At the r2SCAN+rVV10 level, cubic CaO(100) with a cubic Laves phase NdPt2(100) overlayer (remark: this method failed a lab check: work of separation) shows a W_sep of 1.05 J m-2. At the r2SCAN+rVV10 with HSE06 band edges level, the ML SnS/Ti(10-11) interface (remark: the sheet didn't stay whole; this method failed a lab check: a barrier's change between two contacts, against spectra) shows a barrier height ΦBn of 0.841 eV and a barrier height ΦBp of 1.30 eV. At the r2SCAN+rVV10 level, R-3m PdCoO2(01-12) on R-3m CdCN2(11-20) shows a minimum interfacial distance of 2.12 Å and an interfacial dipole shift of 0.797 eV. At the r2SCAN+rVV10 with HSE06 band edges level, the tetragonal MgAs4(100)/cubic CdTe(110) heterojunction shows a valence band offset Ev(MgAs4) − Ev(CdTe) of 0.168 eV and a conduction band offset Ec(MgAs4) − Ec(CdTe) of 0.279 eV. At the r2SCAN+rVV10 level, cubic ZnS(110) with a tetragonal MoSi2(001) overlayer shows a minimum interfacial distance of 2.28 Å and an interfacial dipole shift of -0.145 eV. According to r2SCAN+rVV10, cubic CuI(110) with a tetragonal W5Si3(110) overlayer has a minimum interfacial distance of 2.33 Å and an interfacial dipole shift of 0.325 eV. At the r2SCAN+rVV10 level, NaCl-type HoAs(100) with a cubic Ca(100) overlayer shows a W_sep of 1.14 J m-2, a minimum interfacial distance of 2.89 Å and a contact potential difference Φ(Ca) − Φ(HoAs) of -1.20 eV. At the r2SCAN+rVV10 level, Fm-3m Cs2SnCl6(110) on Fd-3m Bi2Sn2O7(110) shows a W_sep of 0.461 J m-2, a minimum interfacial distance of 2.96 Å and an interfacial dipole shift of -0.249 eV. At the r2SCAN+rVV10 level, SiO2(001) (P4_12_12) with a cubic LiCl(100) overlayer shows a W_sep of 1.09 J m-2, a minimum interfacial distance of 1.84 Å and an interfacial dipole shift of -2.19 eV. According to r2SCAN+rVV10, cubic CaF2(111) with a hexagonal Mg(0001) overlayer has a minimum interfacial distance of 2.05 Å and an interfacial dipole shift of 1.23 eV. According to r2SCAN+rVV10 with HSE06 band edges, Fm-3m Pt(111) on R-3c Ga2O3(01-12), fit 2 (remark: this method failed a lab check: a barrier's change between two metals on one substrate) has a barrier height ΦBn of 1.66 eV and a barrier height ΦBp of 2.97 eV. Measurements on Pt on Ga2O3 (β) find a Schottky barrier for electrons of 1.58 eV (single crystal, (010) face, 300 K, internal photoemission). According to r2SCAN+rVV10, trigonal MgI2(0001) with a trigonal NiTe2(0001) overlayer has a minimum interfacial distance of 3.87 Å and an interfacial dipole shift of 0.224 eV.